DFT results

formula & symmetry & case & theory & remark & isotropic ¹⁷O hyperfine constant A$_{iso}$ [MHz] & uniaxial hyperfine constant b of the oxygen-17 nucleus (A∥ = a + 2b) [MHz] \\
\hline
monoclinic hafnium oxide & P2$_1$/c & Sc–W complex (Sc$_\text{Hf}$–W$_\text{Hf}$), charge 0, spin 1/2, about C1 symmetry, nucleus: O with 1 W at 1.90 Å, 1 Hf at 2.10 Å and 1 Sc at 2.26 Å, 1.9 Å from the atom with the most spin & r²SCAN on HSE06 geometries & in a test radical the isotropic part was over 25% off the all-electron value & -2.41 & -5.85 \\